Calculations on a neutral Sb atom on N's site in clean (112̄0) face of GaN (1.14 nm² cell) with ωB97M-V//r2SCAN+rVV10 (remark: r2SCAN+rVV10 missed its lab check; includes a rearrangement of the surface) yield a segregation energy from the fifth to the second atomic layer (negative if favorable) of -1.14 eV and a third-atomic-layer segregation energy referenced to the fifth atomic layer (negative if exothermic) of -0.47 eV.